Calculated properties

crystal  symmetry  case  method  remark  result
H interstitial defect in the vicinity of the orthorhombic HfO<sub>2</sub>(100)/a-Al<sub>2</sub>O<sub>3</sub> interface  -  1.5 Å into the orthorhombic HfO2 from interface 1, bonded to 1 Hf + 1 O at charge +1, bonded to 2 Hf at charge -1  HISS  one site in one model; the H stays a proton, with its electrons on the stack's own atoms; the same calculation in HSE06 missed its lab check  effective Hubbard correlation energy U of the defect at charge 0 -3.17 eV
gaseous Y(CH3CH(CH3)O)Cl2  -  -  ωB97X-D3(BJ)  -  net dipole moment 3.56 D
α-cristobalite SiO2(101) with 4.9 single silanols per nm²  -  reaction Zr-O-H* + InMe3 → Zr-O-InMe2* + CH4 (next cycle's ligand exchange; following O-H* + ZrCl4 → O-ZrCl3* + HCl and then O-ZrCl3* + H2O → O-ZrCl2(OH)* + HCl and then O-ZrCl2(OH)* + H2O → O-ZrCl(OH)2* + HCl and then O-ZrCl(OH)2* + H2O → O-Zr(OH)3* + HCl; the grafted Zr is bonded to one O and one OH of the surface), 1.63 nm² cell  HSE06-D3(BJ)//r2SCAN+rVV10  -  calculated thin-slab band gap with surface states for the starting surface 7.47 eV; E<sub>HOMO</sub> − E<sub>vac</sub> of the slab before the reaction step -8.60 eV; slab LUMO energy relative to vacuum before the reaction step -1.13 eV; calculated thin-slab E<sub>g</sub> at the TS including surface states 5.25 eV
the reaction Si2H6* → 2 SiH3* on Si-terminated NbSi2(10-12) precovered with 5.2 I per nm²  -  1.53 nm² cell  harmonic transition-state theory on rev-vdW-DF2  this method missed its lab check on clean surfaces' barriers; the layer rearranges into a higher form than its reference, and a lower one may exist; an adsorbed state may be short-lived; no saddle, and the path may rise further  log10(k<sub>rev</sub>/s⁻¹) at 300 °C, per site at unit coverages -9.3
CH<sub>3</sub>CH(CH<sub>3</sub>)OH* → CH<sub>3</sub>C(CH<sub>3</sub>)OH* + H*, Rh(111), 2.5 Me-amd nm⁻² precoverage  -  1.57 nm² cell, Me-amd: N,N'-dimethylacetamidinate  harmonic transition-state theory on r2SCAN+rVV10//rev-vdW-DF2  the same calculation in rev-vdW-DF2 missed its lab check on clean surfaces' barriers; any barrier to entering the layer is left out; the slab's lower magnetic state isn't used; may be too fast, as any rise to the separated fragments isn't counted  log10 of the probability of reaction per impinging gas molecule at 300 °C, provided the layer does not block it -3.3
Y substitution at Mo paired with a neighbouring H adatom, free-standing 2D 2H-MoS<sub>2</sub>  -  -  HSE06  the same atoms are lower as another defect; not checked against measurements  formation energy when neutral (from hcp Y, H2 gas and bcc Mo) 1.43 eV
silicon  Fd-3m, #227  substitutional O on the Si site at the 90° Shockley partial dislocation, Burgers vector 1/6⟨112⟩, line along ⟨110⟩, glide plane (111), core structure: glide set, with the single-period reconstruction, one defect per 15.4 Å of line  HSE06 on r2SCAN geometries  not checked against measurements  equilibrium charge state q at the dislocation core for E<sub>F</sub> = E<sub>VBM</sub> + E<sub>g</sub>/2 0.00 e; most stable charge state in the bulk with the Fermi level at mid-gap 0.00 e; (0/-1) transition level above the bulk valence band maximum for the defect in bulk material 0.81 eV
2H-MoS2 (P63/mmc) with Ta on 3.12% of the Mo sites (5.8×10²⁰ cm⁻³)  -  bulk layered crystal, periodic array of neutral dopants, at the undoped r2SCAN+rVV10 lattice, no spin-orbit coupling  r2SCAN on r2SCAN+rVV10 geometries  not checked against measurements  calculated band gap E<sub>g</sub> of the undoped host 1.030 eV
reaction SiH(CH3)3* → SiH(CH3)2* + CH3* on Ir(111) precovered with 2.5 Me-amd per nm²  -  1.61 nm² cell, Me-amd: N,N'-dimethylacetamidinate  optB88-vdW//rev-vdW-DF2  the same calculation in rev-vdW-DF2 missed its lab check on clean surfaces' barriers; the clean surface's value is doubtful; the clean surface's cell may differ in width  difference in gas-referenced transition-state energy between the covered and clean surfaces (covered − clean) 0.73 eV
Ni(acac)2 adsorbed on Al/Ni-terminated NiAl(110) precovered with 4.9 C2H5 per nm²  -  1.64 nm² cell, acac: acetylacetonate  r2SCAN+rVV10//rev-vdW-DF2  the same calculation in rev-vdW-DF2 missed its lab check on clean surfaces  adsorption energy (negative values indicate binding) -0.81 eV
bare NiO(100)  -  reaction NiCl2* + TMEDA(g) → NiCl2(TMEDA)* (TMEDA = tetramethylethylenediamine) at a top Ni atom (originally bonded to 5 O), 1.38 nm² cell  RPBE//r2SCAN+rVV10  not checked against measurements; its electronic state is in doubt  ΔE of ligand uptake 0.31 eV
a-InGaZnO (In:Ga:Zn = 1:2:1)  -  O atom (bonded to 2 In, 1 Ga and 1 Zn; 3.44 Å from the defect) at interstitial H (charge +1; as a hydroxyl; nearest metals Zn at 2.3 Å, In at 2.4 Å, Ga at 2.6 Å, In at 2.6 Å and Ga at 2.8 Å)  LAK on r2SCAN geometries  such values missed their lab check; a learned potential made the glass  ¹⁷O quadrupole coupling C_Q (eQV_zz/h) 1.18 MHz
Ru(CH3)Cp(CO)2 adsorbed on Ru(0001) precovered with 6.3 CH3 per nm²  -  slab area 1.59 × 10⁻¹⁴ cm² per cell  r2SCAN+rVV10//rev-vdW-DF2  the same calculation in rev-vdW-DF2 missed its lab check on clean surfaces; the layer rearranges into a higher form than its reference, and a lower one may exist; it may split as it lands; the search may have missed a lower arrangement of the layer  change in adsorbate binding energy from the clean surface (positive = weakened, negative = strengthened) 1.72 eV
Sb on Si's site near the interface of SiO2 on Si(001) (model 3)  -  z = 1.2 Å into a-SiO<sub>2</sub> (z = 0 at interface 2), bonding neighbors: 4 O  HISS  one site in one model; shallow levels aren't counted; includes a wider rearrangement of the stack  ground-state charge state in the p-type limit (E<sub>F</sub> at the Si VBM) 1 e; most stable charge state for a Fermi level at the Si conduction-band edge -1 e
unsupported 6-cation-layer (001) slab cleaved from ferroelectric o-Hf<sub>0.5</sub>Zr<sub>0.5</sub>O<sub>2</sub> (Pca21)  -  polar axis ∥ c, Hf–Zr alternating planes, 1×2 cell, 2(OH⁻ on +P face + H⁺ on −P face), 1 Ca on Hf and 1 V_O per 53 Å² cell, dopants at the +P surface, in its outermost cation layer  PBEsol on r2SCAN+rVV10 geometries  the same calculation in r2SCAN+rVV10 missed its lab check; includes a lasting rearrangement of the host; includes a rearrangement of a face with the dopants in the middle  segregation energy per Ca atom from the film center, negative if favored -0.581 eV per Ca
hafnium oxide  Pca2<sub>1</sub>, #29  Sc<sub>Hf</sub> defect, charge +1, spin 1, about C1 symmetry, nucleus: O with 2 Hf at 2.03 to 2.13 Å and 1 Sc at 2.13 Å, 2.65 Å from the atom with the most spin  DD-PBE0 on HSE06 geometries  a lower, rearranged state exists; the electron may be partly the host's own  ¹⁷O isotropic hyperfine coupling constant -5.72 MHz; anisotropic part b of the ¹⁷O hyperfine interaction (A∥ = a<sub>iso</sub> + 2b) -4.13 MHz; ¹⁷O C<sub>Q</sub> -1.35 MHz; spin density integrated over the atom's Voronoi cell 0.075 electrons
wurtzite gallium nitride  -  Mn<sub>Ga</sub>-V<sub>Ga</sub> pair, charge -3, spin 2, about Cs symmetry, nucleus: Ga with 4 N at 1.87 to 1.97 Å, 3.14 Å from the atom with the most spin, mean of 2 alike  HSE06  may be spin-contaminated; the isotropic part lacks core polarization  isotropic hf interaction constant a of ⁶⁹Ga 39.9 MHz; b(⁶⁹Ga) (axial hf term, A∥ = a + 2b) 1.70 MHz
the reaction H2O2* → 2 OH* on Mo(110) precovered with 2.7 CH2CHCH2 per nm²  -  1.12 nm² cell  rev-vdW-DF2  this method missed its lab check on clean surfaces' barriers; no saddle, as the path falls straight to the products; a reactant or product has no intact minimum  maximum of the proposed path's energy profile (separately adsorbed products set to zero) 5.14 eV; E<sub>a</sub>,app along the proposed path (gas-phase reactant as reference) -0.73 eV
the reactant complex of the gas-phase abstraction Cu(P(CH3)3)(acac) + Cl → Cu(CH3C(O)CHC(CH2)O)(P(CH3)3) + HCl  -  doublet; acac: acetylacetonate  PBE0-D3(BJ)//ωB97X-D3(BJ)  not checked against measurements  ΔH(298 K) relative to separated reactants -240.2 kJ/mol
Ge(100)(2×1) with 0.5 ML OH and 0.5 ML H paired on each dimer, with OH confined to one side of the row  -  Si atom (in Cl5Si2; bonded to 3 Cl and Si) of the adsorbed product of the step O-H* + Si2Cl6 → O-Si(SiCl3)Cl2* + HCl (SiCl3 = trichlorosilyl), adsorption density 0.78 nm⁻²  r2SCAN on r2SCAN+rVV10 geometries  the product may have lower forms  Q<sub>Bader</sub> of Si (ground state) 2.06 e; Bader charge on Si in the core-hole state, including the charge of the hole 1.37 e; number of electrons gained by the adsorbate on core-hole formation from Bader analysis, which overestimates the charge transfer 0.12
gaseous Mg(NH2)(NHtBu)  -  name: amido(tert-butylamido)magnesium  G0W0@ωB97X-D3(BJ)//ωB97X-D3(BJ)  not checked against measurements  BE of occupied level 14 (levels counted from the highest, degeneracies grouped) 22.3 eV; BE of occupied level 15 (levels counted from the highest, degeneracies grouped) 23.4 eV; BE of occupied level 16 (levels counted from the highest, degeneracies grouped) 24.9 eV; BE of occupied level 17 (levels counted from the highest, degeneracies grouped) 26.6 eV
Ga-Zn-O in the amorphous phase (Ga:Zn at. ratio 1:2)  -  Zn atom (with a share of the trapped electrons; neighbours O at 1.95, 1.95 and 2.02 Å; nearest metal Ga at 2.51 Å; 1.42 Å from the defect) at an O vacancy (charge 0; the missing O was bonded to 1 Ga and 3 Zn; nearest metals Zn at 1.4 Å, Ga at 1.7 Å, Zn at 1.9 Å, Zn at 2.4 Å and Zn at 3.4 Å)  LAK ΔSCF on r2SCAN geometries  not checked against measurements; a learned potential made the glass  zinc 2p core-level binding energy minus its mean value in the film without defects -0.41 eV
Ag substituting for Al at the (211) twin boundary in θ-CuAl<sub>2</sub>  -  one segregated atom for every 0.74 nm² of boundary  RPBE  not checked against measurements  free-surface minus interface segregation energy per solute atom (Rice-Wang, negative = embrittling), with the most stable site on either fracture surface -0.35 eV
sinoite (disilicon dinitride oxide)  -  F<sub>O</sub>-P<sub>Si</sub> pair, charge +1, spin 1/2, about C1 symmetry, nucleus: P with 3 N at 1.64 to 1.65 Å, part of the defect and with the most spin  HSE06  -  spin density integrated over the atom's Voronoi cell 0.534 electrons; PAW-sphere s spin population of the atom 0.086 electrons; site-projected net spin of p character (PAW sphere) 0.232 electrons; N<sub>d</sub>↑ − N<sub>d</sub>↓ in the atom's PAW sphere 0.033 electrons
H interstitial in amorphous In-Zn-O (In:Zn = 5:1)  -  174-atom supercell, sample 7, E<sub>F</sub> at the CBM, referenced to ½H<sub>2</sub>  DD-PBE0  a learned potential made the glass; the activation energy is too high, to judge by measurements  formation energy of the most stable site plus percolation barrier for migration, charge +1 -0.07 eV
amorphous InGaZnO<sub>4</sub> with 6.9 OH/nm²  -  band of the Si-O stretch of O bonded to Ga and Si (one mode per cell) at the reacting site before the step O-SiH2(NEt2)* + H2O → O-SiH2(OH)* + HNEt2 (earlier: SiH2(NEt2)2 binds at O-H and loses NEt2 as HNEt2), computational cell 1.2 nm² in area  PBEsol  not checked against measurements; one small patch, and a learned potential made the glass; rough, from few k-points  per-cell infrared absorption intensity summed over x and y in the surface plane 490 km/mol
TiO<sub>2</sub>-terminated tetragonal SrTiO<sub>3</sub> (001), bare before modification, with 7.4 O/nm² substituted by 2 Cl each  -  removal of one surface atom as SrCl2(g), periodic surface cell, 1.21 nm² in area  r2SCAN+rVV10  not checked against measurements; a rebuilt layer, which a real surface needn't reach; an upper bound  ΔE<sub>rem</sub> (minimum over sites found, any ligands supplied by the surface) 3.46 eV
fluorinated (110) facet of rutile-phase TiO<sub>2</sub> bearing 5.2 terminally bonded and 5.2 bridge-bonded fluorine atoms per nm²  -  etch step *TiF + HF(g) → *TiF-F + H (on 1 O) (HF splitting its H-F bond), periodic surface cell, 1.15 nm² in area  HSE06-D3(BJ)//r2SCAN+rVV10  not checked against measurements; an adsorbed atom ends beneath the surface; other bonds change too; sensitive to the slab's thickness; the surface is metastable, as it has a lower form  ΔE<sub>rxn</sub> for the same dissociation from isolated reactants to the lowest-energy product located (not necessarily the bonding shown in the equation) 0.33 eV
In-Zn-O in the amorphous phase (In:Zn at. ratio 2:1)  -  O atom (bonded to 4 In; 3.12 Å from the defect) at an O vacancy holding one H (charge +1; as H on metal; the missing O was bonded to 3 In and 1 Zn; nearest metals Zn at 2.0 Å, In at 2.1 Å, In at 2.2 Å, In at 2.8 Å and In at 3.5 Å)  LAK on r2SCAN geometries  such values missed their lab check; a learned potential made the glass  ¹⁷O quadrupole coupling C_Q (eQV_zz/h) 3.45 MHz
the reaction AlF2* → AlF* + F* on Pt(111)  -  -  rev-vdW-DF2  this method missed its lab check  activation barrier relative to the adsorbed reactant 1.62 eV
ZB gallium arsenide  -  Ta<sub>Ga</sub> defect, charge 0, spin 1, about Td symmetry, nucleus: As with 4 Ga at 2.45 to 2.46 Å, 6.2 Å from the atom with the most spin, mean of 12 alike  HSE06  -  arsenic-75 quadrupolar coupling constant C<sub>Q</sub> -2.04 MHz; asymmetry parameter of the electric-field-gradient (EFG) tensor 0.64; spin density integrated over the atom's Voronoi cell 0.003 electrons
amorphous Na<sub>2</sub>Si<sub>2</sub>O<sub>5</sub> with one added Mg atom  -  energetically preferred site of each cell, arithmetic mean over cells  DD-PBE0 on r2SCAN geometries  not checked against measurements; a learned potential made the glass; a charge between them is left out, as it didn't stay on the guest  (2+/0) charge transition level above the VBM 6.07 eV